[r2SCAN] tetragonal Co6Zn2CN (P4/mmm): electronic density of states at the Fermi level N(E_F) = 0.51 per eV per atom
[r²SCAN+rVV10] tetragonal EuMnBi2 (I4/mmm): electronic density of states at the Fermi level N(E_F) = 0.21 per eV per atom
[r2SCAN] Sr2Ni3IrGe4 (P-4m2): electronic density of states at the Fermi level N(E_F) = 0.48 per eV per atom
[r2SCAN] tetragonal Ca2Pt7AlP3 (I-4m2): electronic density of states at the Fermi level N(E_F) = 0.30 per eV per atom
[r2SCAN] Nb12PtAl3 (Pmmm): electronic density of states at the Fermi level N(E_F) = 1.11 per eV per atom
[r2SCAN] SrNi2AsP (I4mm): electronic density of states at the Fermi level N(E_F) = 0.61 per eV per atom
[r2SCAN] tetragonal Sc3Pd12Ga (P4/mmm): electronic density of states at the Fermi level N(E_F) = 0.66 per eV per atom
[r2SCAN] Li4BaAg2 (P42/mnm): electronic density of states at the Fermi level N(E_F) = 0.56 per eV per atom